Q: What does DFT-PBE give for ordered Sn0.125Si0.375Ge0.5 in Amm2 (+2.4% biaxial (010) strain at constant perpendicular cell length)?
A: The mean distance to the nearest neighbour is 2.488 Å, the shortest distance from Sn to its first shell of neighbours is 2.628 Å and the longest distance from Sn to its first shell of neighbours is 2.643 Å.

Q: What does DFT-PBE give for TiMoPt2Ni2 in C2/m (+2% (001) biaxial strain)?
A: The lattice constant a is 8.966 Å, the lattice constant b is 2.816 Å, the lattice constant c is 7.414 Å, the density is 12.59 g/cm³, the mean distance to the nearest neighbour is 2.639 Å and the shortest distance from Ti to its first shell of neighbours is 2.711 Å.

Task: estimate the PET-OMat-S (machine-learned potential) result for ordered Mg0.6Zn0.4O in I4/mmm (at 10 GPa).
Answer: volume 9.3 Å³ per atom

Task: estimate the DFT (LDA) result for GaBNAs in R3m.
Answer: formation energy -0.43 eV per atom